[DFT (r2SCAN)] Ag2Se (Pnma): calculated energy band gap = 0.1 eV; vs lab value: Ag2Se (P212121): band gap = 0.07 eV (approximate)
[evGW0] elemental fluorine (Cmce): calculated energy band gap = 11.3 eV
[hybrid DFT (HSE06)] O11Si4V2 (P-1): calculated energy band gap = 3.2 eV
[hybrid DFT (HSE06)] AgCdInSe3 (Cm): calculated energy band gap = 0.7 eV